Calculated properties

| crystal | symmetry | case | theory | remark | result |
|---|---|---|---|---|---|
| gas-phase ion-pair formation e⁻ + PEt2 → PEt⁻ + C2H5⁺ + e⁻ | - | - | r²SCAN-D4//ωB97X-D3(BJ) | not checked against measurements | thermochemical threshold energy at 0 K 10.17 eV |
| Be-substituted rocksalt MgO (1 Be_Mg per 16-f.u. cell) | - | monoclinic Cm-phase film, (001) orientation, biaxial strain of -2% | DD-PBE0 on r²SCAN+rVV10 geometries | not checked against measurements | calculated band gap 8.23 eV |
| cubic Mo | Im-3m, no. 229 | pair of hydrogen and nitrogen interstitials, 108-atom host supercell | RPBE on rescaled r²SCAN geometries | not checked against measurements; the interaction reaches far, so further shells and periodic images may matter | binding energy (of the most stable configuration found, positive if they attract) 0.091 eV |
| Co (0001), bare | - | reaction MoO2Cl2 → MoO2Cl* + Cl* at a full inhibitor layer of acetic acid (bound by AcOH → C2H3O2* + ½ H2; 6.8 per nm²), 1.47 nm² supercell, gas pressure 10 Pa | transition-state theory on optB88-vdW//r²SCAN+rVV10 | not checked against measurements; from a constrained structure, not a true saddle; the adsorbed precursor is ionized, so this holds only at about one per cell; the product can fall back, so it assumes a further step that takes 1 s; the top may be a constrained point on the way into the layer; with estimated vibrations | log10 of the net rate per site in s⁻¹, ignoring competing reactions (250 °C) -13.1; log10 of the net rate per site in s⁻¹, ignoring competing reactions (400 °C) -13.1; log10 of the net rate per site in s⁻¹, ignoring competing reactions (550 °C) -13.1 |